Simulation summary

Within r²SCAN, an O atom (neighbours Ga at 1.75 Å (which has 3 O), Zn at 1.98 Å (5 O), Zn at 2.01 Å (4 O); 3.06 Å from the defect) at an O vacancy (charge +2; the missing O was bonded to 2 Ga and 1 Zn; nearest metals Ga at 2.3 Å, Ga at 2.8 Å, Zn at 3.4 Å and In at 4.0 Å) in low-density non-crystalline InGaZnO4 (mass density 5.24 g/cm³) (remark: not checked against measurements; a learned potential made the glass; without the cell's charged background, about 0.2 eV higher per unit of positive charge; with the core hole its sign may differ) is found to have an initial-state oxygen 1s core-electron binding energy minus its mean value in the film without defects of -0.07 eV and a ΔEB(O 1s, initial state) with respect to the same site in the defect-free cell of 0.87 eV.
atomic O adsorbed on Mo(110) precovered with 2.3 (Cp) per nm² (1.75 nm² cell) was studied in r2SCAN+rVV10//rev-vdW-DF2 (remark: the same calculation in rev-vdW-DF2 missed its lab check on clean surfaces), where its ΔE_form (ref. H2O(g) and H2(g)) equals -1.99 eV.
A free-standing (110) nanofilm (thickness 1.81 nm) of molybdenum disilicide [I4/mmm, tetragonal] (slab of 8 atomic layers, ordered H adlayer (5.6 atoms/nm²) on the top surface, 300 K, transport along [1-1-1]) was studied in PBEsol on rescaled r2SCAN geometries (remark: not checked against measurements), where its ballistic conductance per unit width at E − EF = -0.2 eV equals 8.17 G₀/nm, its ballistic conductance per unit width at E − EF = -0.1 eV equals 6.50 G₀/nm, its ballistic conductance per unit width at E − EF = +0.1 eV equals 6.19 G₀/nm and its ballistic conductance per unit width at E − EF = +0.2 eV equals 6.33 G₀/nm.
O occupying an interstitial site at an asymmetric Σ = 75 grain boundary (52.2°, boundary planes (3 -4 0) and (2 -11 10)) in CsCl-type RuAl (127 sites prescreened with a machine-learned potential, this one at rank 41 from the most stable, 0.75 solute atoms per square nanometre) was studied in PBEsol + Landauer transport (remark: the same calculation in r2SCAN missed its lab check on pure metals' clean boundaries), where its solute-induced increase in specific grain boundary resistance equals 0.131 fΩ m², its areal resistance equals 1.41 fΩ m², its average electron reflection coefficient, incident from the (3 -4 0) grain equals 65.7 %, its average electron reflection coefficient, incident from the (2 -11 10) grain equals 65.8 % and its Landauer G/A equals 0.4667 ×10¹⁵ S/m².
the gas-phase DEA reaction CoHCl2 + e⁻ → CoCl2⁻ + H was studied in PBE0-D3(BJ)//ωB97X-D3(BJ) (remark: not checked against measurements), where its thermochemical threshold at 0 K equals -1.28 eV.
Bis(ethylcyclopentadienyl)ruthenium adsorbed on clean Ru(0001) surface (cell footprint 1.01 nm²) was studied in r2SCAN+rVV10 (remark: crowded by its periodic images; the adsorbed molecule has a nearly broken bond), where its adsorption-induced dipole moment per cell, positive if its positive end points away from the surface equals 0.98 e Å, its work function change upon adsorption equals -1.78 eV, its zero-point energy correction to the adsorption energy equals -0.21 eV and its harmonic adsorption entropy at 250 °C and 1 bar equals -201 J/(mol K).
The etch reaction NiCl2(s) + DME(g) → NiCl2(DME)(g) (DME = 1,2-dimethoxyethane) of bulk NiCl2 [R-3m] was studied in r2SCAN+rVV10, where its overall reaction energy per removed atom equals 1.14 eV.
Within transition-state theory on rev-vdW-DF2//r2SCAN+rVV10, the reaction F* + SiMe3(NMe2) → NMe2* + SiMe3F (SiMe3(NMe2) = (dimethylamino)trimethylsilane) on amorphous SiO2 with a surface F density of 4.1 nm⁻² (surface cell area 1.45 nm², p = 10 Pa) (remark: this method missed its lab check on sticking probabilities; one patch of a glass that a learned potential made; the slab has a lower form; with estimated vibrations) is found to have a log10 of the net rate per site in s⁻¹ at 150 °C, ignoring competing reactions of -11.3, a log10 of the net rate per site in s⁻¹ at 250 °C, ignoring competing reactions of -9.8, a log10 of the net rate per site in s⁻¹ at 350 °C, ignoring competing reactions of -8.8 and a log10 of the net rate per site in s⁻¹ at 450 °C, ignoring competing reactions of -8.0.
the surface step RhCl(CO)2* + B* → Rh(CO)2* + BCl* on the (211) face of rhodium was studied in optB88-vdW//rev-vdW-DF2 (remark: the same calculation in rev-vdW-DF2 missed its lab check; a lower path, on which other bonds change too, may exist; the barrier may be too low, as DFT didn't follow the whole path), where its transition-state energy relative to the separately adsorbed reactants equals 1.12 eV.
N at a vacancy trap on the Ti sublattice of titanium trialuminide [I4/mmm, tetragonal] was studied in r2SCAN+rVV10 on rescaled r2SCAN geometries (remark: not checked against measurements), where its log₁₀(N_vac/N_host) for a trapped N fraction of 0.5 at T = 100 °C equals -3.1, its log₁₀(N_vac/N_host) for a trapped N fraction of 0.5 at T = 400 °C equals -2.1 and its log₁₀(N_vac/N_host) for a trapped N fraction of 0.5 at T = 800 °C equals -1.7.
Within r²SCAN, an O atom (bonded to 1 In and 3 Zn at 1.93 to 2.16 Å) in amorphous indium zinc oxide with an atomic In:Zn ratio of 1:2 (defect-free quenched configuration #1) (remark: such values missed their lab check; a learned potential made the glass) is found to have a ¹⁷O quadrupole coupling C_Q (eQV_zz/h) of -2.31 MHz and an asymmetry parameter η of the electric field gradient tensor of 0.66.
Within r2SCAN+rVV10//rev-vdW-DF2, HCN adsorbed on the Al/Ni termination of NiAl(110) (remark: the same calculation in rev-vdW-DF2 missed its lab check) is found to have an energy of adsorption (negative = exothermic) of -1.52 eV and a ΔE_form with CH4, NH3 and H2 gases as the energy reference of 2.06 eV.
Within r2SCAN + a Boltzmann size-effect model, fcc Ca [Fm-3m] ((001) top surface, current in that plane and perpendicular to [110], single crystal with fully diffuse surfaces) is found to have a film resistivity ρ at t = 5 nm, T = 295 K of 20.8 μΩ-cm, a film resistivity ρ at t = 10 nm, T = 295 K of 14.0 μΩ-cm and a film resistivity ρ at t = 20 nm, T = 295 K of 10.1 μΩ-cm.
surface decomposition of MoBr3* to MoBr2* + Br* on the Si termination of Mo3Si(110) was studied in harmonic transition-state theory on optB88-vdW//rev-vdW-DF2 (remark: the same calculation in rev-vdW-DF2 missed its lab check on barriers), where its base-10 logarithm of the forward reaction rate constant in s⁻¹ at 200 °C equals 10.8, its base-10 logarithm of the forward reaction rate constant in s⁻¹ at 300 °C equals 11.1, its base-10 logarithm of the forward reaction rate constant in s⁻¹ at 400 °C equals 11.3 and its log10(k_rev/s⁻¹) at 300 °C, per site at unit coverages equals 11.2.
An O atom (bonded to 1 In, 1 Ga and 1 Zn; 3.36 Å from the defect) at an O vacancy (charge 0; the missing O was bonded to 2 In, 1 Ga and 1 Zn; nearest metals Ga at 1.8 Å, In at 2.1 Å, In at 2.1 Å, Zn at 2.5 Å and Ga at 3.5 Å) in amorphous In-Ga-Zn oxide (In:Ga:Zn = 5:1:3) was studied in r²SCAN (remark: such values missed their lab check; a learned potential made the glass), where its ¹⁷O quadrupole coupling C_Q (eQV_zz/h) equals 5.10 MHz and its asymmetry parameter η of the electric field gradient tensor equals 0.70.
Within PBEsol + Boltzmann transport with a constant mean free path, tetragonal pentatungsten trisilicide (r2SCAN-relaxed structure) (remark: not checked against measurements) is found to have a three-axis-averaged transverse orbital Δρ/ρ(0) at Bℓ = 100 T nm (ℓ the mean free path) of 2.2 %, a three-axis-averaged transverse orbital Δρ/ρ(0) at Bℓ = 1000 T nm (ℓ the mean free path) of 57 %, an ordinary (orbital) longitudinal magnetoresistance averaged over three axes at a field–mean-free-path product of 100 T nm of 0.82 % and an ordinary (orbital) longitudinal magnetoresistance averaged over three axes at a field–mean-free-path product of 1000 T nm of 13 %.
ZnO (space group P63mc) doped with 2.6×10²¹ cm⁻³ Mo (6.25% of the Zn sublattice) (neutral dopants in a periodic supercell, undoped r2SCAN lattice parameters, without SOC) was studied in LAK on r2SCAN geometries (remark: not checked against measurements), where its host-core-aligned shift of the valence band maximum (VBM) with doping equals -0.040 eV, its unfolded weight at the valence band edge Ev equals 71 %, its Mo-projected weight of the valence-band edge equals 0.3 %, its energy of the minority-spin valence band edge relative to the majority-spin edge equals 0.011 eV, its dopant-induced CB edge shift (host-core reference) equals -0.014 eV and its remaining spectral weight at the bottom of the conduction band equals 96 %.
Within r²SCAN, Li2PdIn [F-43m] (remark: not checked against measurements) is found to have a product of bulk resistivity and electron mean free path, ρ₀λ, for constant mean free path of 9.05 ×10⁻¹⁶ Ω m².
alpha-pentatantalum trisilicide [I4/mcm, tetragonal] was studied in rev-vdW-DF2 (remark: not checked against measurements), where its Gibbs energy of formation, harmonic approximation, 200 °C equals -0.557 eV/atom, its Gibbs energy of formation, harmonic approximation, 300 °C equals -0.552 eV/atom and its Gibbs energy of formation, harmonic approximation, 400 °C equals -0.547 eV/atom.
Within PBEsol ΔSCF on r2SCAN+rVV10 geometries, a surface Hf atom (bonded to 6 O, and to O of the adsorbate; 1.6 Å below the adsorbate-free surface's top heavy atom; one of 2 alike) beside intact adsorbed SiPh(OMe)3 on hydroxylated monoclinic HfO2(-111), with 2.3 terminal OH and 2.3 bridging OH per nm² (coverage 0.76 per nm²) (remark: its lab check passed, but had no case like this; less sure for a transition metal in a compound) is found to have a Hf 4f7/2 chemical shift referenced to the substrate's own Hf 4f7/2 line of 0.11 eV.
The reaction PH3(g) → PH2* + H* (dissociative adsorption) at the two atoms of one dimer (bare Si and bare Si) on clean Si(001)-(2×1) with a subsurface C atom under the reaction site (cell cross-section 2.36 nm² parallel to the surface) was studied in r2SCAN+rVV10, where its ZPE contribution to the saddle-point energy relative to the separated reactants equals 0.00 eV and its difference in zero-point energy between the product and the separated reactants (product minus reactants) equals 0.06 eV.
The reaction O-H* + WCl5 → O-WCl4* + HCl on OH-terminated amorphous Al2O3 (7.2 OH nm⁻²) (surface cell area 1.11 nm², p = 10 Pa) was studied in transition-state theory on HSE06-D3(BJ)//r2SCAN+rVV10 (remark: r2SCAN+rVV10 missed its lab check on sticking probabilities; a lower path may exist; one patch of a glass that a learned potential made; the slab has a lower form; with estimated vibrations), where its log10(k_−1/s⁻¹) for the reverse step at 250 °C equals 4.9 and its log10 of the reaction probability at 250 °C equals 0.0.
Within rev-vdW-DF2 on r2SCAN+rVV10 geometries, one Ta atom on free-standing pristine monolayer 1H-WS2 (remark: not checked against measurements; assumes that the spin changes freely; a lower state that displaces an atom of the sheet isn't counted) is found to have a permeation barrier across the sheet, referenced to the lowest-energy site of 2.66 eV.
Within scalar-relativistic Hartree-Fock, the Ne + Pb system (two neutral atoms in free space) (lowest state found, E(AB) − E(A) − E(B)) (remark: not checked against measurements; lacks spin-orbit coupling, which matters here) is found to have an interatomic potential at 1.5 Å of 12.59 eV, an interatomic potential at 1.6 Å of 8.387 eV, an interatomic potential at 1.8 Å of 3.851 eV, an interatomic potential at 2 Å of 1.834 eV, an interatomic potential at 2.2 Å of 0.895 eV and an interatomic potential at 2.4 Å of 0.442 eV.